Calculated properties

fluorosilicate glass (SiOF) with 7% F (modelled as Si36F8O68), reaction Si-F + HF → Si-F + HF of one molecule with one Si-F bond, at one 1.58 Å bond picked as typical, with the attacked Si bonded to F at 1.58, O at 1.60, O at 1.60 and O at 1.61 Å, and the leaving F to 1 Si, in the product
functional: r2SCAN+rVV10
remark: the glass is a bond-switching model
Bader atomic charge Q of the attacked silicon centre: 3.28 e
Bader charge of the fluorine from the molecule: -0.85 e

monoclinic hafnium(IV) oxide (space group P21/c, monoclinic), cobalt diffusing interstitially, path: the lowest for long-range travel along one line, charge +2
functional: GGA-PBEsol
remark: a change of spin could lower the barrier; not checked against measurements
migration barrier E_m: 3.13 eV

ZrCoP (space group Pnma), r2SCAN structure, axes b < a < c
functional: HSE06 + Boltzmann transport with a constant relaxation time
remark: the same calculation in r2SCAN missed its lab check on Hall coefficients for a constant mean free path; its Fermi surface is small, so slight doping could change this greatly
295 K ordinary Hall coeff. (low field, B along a, − for electrons, + for holes): -248 ×10⁻¹⁰ m³/C
initial slope dρ_H/dB of the ordinary Hall resistivity for B ∥ b at 295 K (negative if electron-like): 20.6 ×10⁻¹⁰ m³/C
ordinary weak-field Hall coefficient at 295 K with the field along the c axis (negative for electron-like carriers): 148 ×10⁻¹⁰ m³/C
directional mean of the ordinary Hall coefficient for ω_cτ ≪ 1 at 295 K (R_H < 0 for electrons): -26.5 ×10⁻¹⁰ m³/C

gaseous GeH(CF3), name: hydrido(trifluoromethyl)germanium
functional: binary-encounter-Bethe (BEB) theory on Hartree-Fock orbitals with an ωB97M-V threshold
remark: not checked against measurements
total EI cross section (10 eV): 0.00168 Å²
total EI cross section (12 eV): 0.350 Å²
total EI cross section (15 eV): 0.995 Å²
total EI cross section (20 eV): 2.08 Å²
total EI cross section (30 eV): 4.41 Å²
total EI cross section (50 eV): 6.69 Å²

ClF3 adsorbed on TiN(111) terminated by a NH monolayer that continues the N sublattice, coverage 1.08 per nm², reacted: split into F2Cl (on Ti) and F (on Ti), 1 Cl-F bond opened
functional: rev-vdW-DF2
remark: an idealized termination
shortest interfacial F-Ti bond, adsorbate F to substrate Ti: 1.82 Å

HI adsorbed on Si-terminated TiSi(210) (axes b < c < a)
functional: rev-vdW-DF2
remark: this method missed its lab check on binding energies
harmonic Gibbs free energy of adsorption at 10 Pa and 200 °C: 0.41 eV
harmonic Gibbs free energy of adsorption at 10 Pa and 300 °C: 0.63 eV
harmonic Gibbs free energy of adsorption at 10 Pa and 400 °C: 0.85 eV

monoclinic indium gallium zinc oxide (space group P2/m, monoclinic), nitrogen interstitial defect, Ga and Zn ordered in rows, charge +2, spin 1/2, about Cs symmetry, nucleus: O with 1 N at 1.36 Å and 1 Ga at 1.95 Å, 1.36 Å from the atom with the most spin
functional: DD-PBE0 on HSE06 geometries
¹⁷O isotropic hyperfine coupling constant: -15.4 MHz
anisotropic part b of the ¹⁷O hyperfine interaction (A∥ = a_iso + 2b): -22.1 MHz
e²qQ/h for ¹⁷O: -11.4 MHz
∫(ρ↑ − ρ↓) dV over the atom's Voronoi cell: 0.113 electrons

CHCHCHCO adsorbate on Rh(211)
functional: optB88-vdW//rev-vdW-DF2
remark: the same calculation in rev-vdW-DF2 missed its lab check
formation energy referenced to gas-phase CH4, H2O and H2: 3.75 eV

α-cristobalite SiO2(101) with 4.9 single silanols per nm², C atom (in CF2O; bonded to 2 F and O, and to O of the surface) of reacted COF2 (turned into CHF2O2 (with OH from the slab, on Si)), coverage 0.61 per nm²
functional: r2SCAN ΔSCF on r2SCAN+rVV10 geometries
remark: not checked against measurements; other products may be lower
C 1s binding energy shift vs. gaseous COF2 (reference C bonded to O and 2 F): -0.96 eV
initial-state part of the C 1s shift (relative to C bonded to O and 2 F in gaseous COF2): 0.62 eV
final-state (screening) part of the C 1s shift (relative to C bonded to O and 2 F in gaseous COF2): -1.58 eV

gaseous MoCl5(NCO)
functional: PBE0-D3(BJ)
shortest center-to-ligand Mo-Cl distance: 2.276 Å
longest Mo–Cl coordination distance at the Mo center: 2.286 Å
r(Mo-N) between the central atom and the ligand: 1.920 Å
central Mo atomic charge from intrinsic atomic orbitals: 1.36 e
q_Bader(Mo), central atom: 2.42 e

4H-carborundum (space group P63mc, hexagonal), complex of chlorine on the carbon site and a carbon monovacancy, both defects at cubic (k) sites of the C sublattice, net magnetic moment 0 μB at q = +3 and 1 μB at q = +2, not the lowest-energy form but a metastable one at q = +3
functional: HSE
(2+/3+) triple donor level above the valence band: 0.98 eV
(2+/3+) triple donor level below the conduction band: 2.16 eV

phosphorus–ruthenium neutral-atom pair in isolation, lowest electronic state found, classical scattering, repulsive part of the potential, vs. center-of-mass energy
functional: scalar-relativistic MP2
remark: not checked against measurements
momentum-transfer cross section at 100 eV: 3.62 Å²
momentum-transfer cross section at 300 eV: 2.29 Å²
momentum-transfer cross section at 1000 eV: 1.16 Å²
momentum-transfer cross section at 3000 eV: 0.561 Å²